crystal	space group	functional	result
Rb2BaPt2(CN)8	P4/mmm	r2SCAN	electron effective mass 0.51 m_e
orthorhombic Ag$_2$MgFeF$_7$	Imma	r²SCAN+U	electron density of states mass 21 m_e; effective density of conduction states at 300 K 2.4e+21 per cm³; distance to the next conduction band of its spin 0.04 eV; hole mass 22 m_e; hole density of states mass 20 m_e; effective density of valence states at 300 K 2.3e+21 per cm³
orthorhombic Na$_2$S$_2$O$_6$·2H$_2$O	Pnma	r2SCAN	distance to the next valence band 0.00 eV
MgCu4Zn3	P4/mmm	r2SCAN	interband ε2 (3 eV) 13; interband ε2 (5 eV) 4.8
monoclinic Na$_3$Ca$_2$NpS$_6$	C2/m	r2SCAN	effective density of valence states at 300 K 2.4e+20 per cm³; distance to the next valence band of its spin 0.11 eV; distance to the valence top of the other spin 0.58 eV
tetragonal FeNi$_9$Pt$_2$	P4/mmm	r2SCAN	states at the Fermi level 0.93 per eV per atom
orthorhombic LaMnSe$_3$	Pnma	HSE06	theoretical gap of one spin 1.10 eV
orthorhombic Y$_4$O$_4$S$_3$	Amm2	r2SCAN	elastic constant (C44) 49.2 GPa; elastic constant (C55) 22.3 GPa; elastic constant (C66) 66.8 GPa